First-principles data

Task: estimate the LDA result for wurtzite AlN with B on 12.5% of the cation sites (stress-free, one quasi-random Al42B6N48 cell, single domain) (remark: the same calculation in r2SCAN+rVV10 missed its lab check).
Answer: piezoelectric constant d33 5.1 pm/V, piezoelectric constant d31 -2.1 pm/V, piezoelectric constant d15 -2.2 pm/V and piezoelectric constant d33,f of a clamped film (along c) 3.78 pm/V